Computed values

diamond cubic Si in Fd-3m, Sn on Si's site next to interstitial N, charge 0, spin 1/2, about Cs symmetry, nucleus: Si with 4 Si at 2.29 to 2.36 Å, 2.29 Å from the atom with the most spin, mean of 2 alike by r2SCAN on HSE06 geometries (remark: sensitive to the k-mesh) -> integrated spin magnetization in the atom's Voronoi volume 0.024 electrons